Computed values

PBEsol ΔSCF on r2SCAN geometries gives a Pb-for-Si substitution (PbSi) in beta-silicon nitride (charge -2, atom: N with 2 Si at 1.62 Å, 1.8 Å from the defect) (remark: such values missed their lab check) a N 1s binding energy shift with respect to the corresponding site in the pristine bulk of -3.40 eV and a N 1s XPS chemical shift vs. the mean of all nitrogen sites in the defect-free crystal of -3.69 eV. HSE06 ΔSCF on r2SCAN geometries gives a N–Sn defect pair (NGe–SnGe) in germanium-I (at the measured lattice, charge -1, atom: N with 2 Ge at 1.91 Å and 1 Sn at 2.14 Å, part of the defect) (remark: such values missed their lab check; one k-point can split like atoms by about 0.3 eV) a N 1s core-level shift with respect to N_Ge in the -1 charge state of -0.34 eV. PBEsol ΔSCF on r2SCAN+rVV10 geometries gives an N atom (bonded to 2 C and Ta, and to Ti of the surface; one of 3 alike) of intact adsorbed Ta(NMe2)5 on bare TiN(100) surface (0.86 nm⁻² coverage) (remark: not checked against measurements) a core-level N 1s binding-energy shift (relative to N bonded to 2 C and Ta in gaseous Ta(NMe2)5, 1.44, 1.45 and 2.03 Å from its heavy neighbours, after adding the adsorbate-free surface's work function) of -1.03 eV. PBEsol ΔSCF on r2SCAN+rVV10 geometries gives an N atom (bonded to 3 C and Al) of intact adsorbed AlH3(NMe3) on Ru(0001) surface with a 1/4 ML p(2×2) oxygen adlayer in hcp hollow sites (0.99 nm⁻² coverage) (remark: not checked against measurements; at best metastable, as a reacted form is lower; the hole is probably overscreened in this small cell) a core-level N 1s binding-energy shift (relative to N bonded to 3 C and Al in gaseous AlH3(NMe3), after adding the adsorbate-free surface's work function) of -1.11 eV.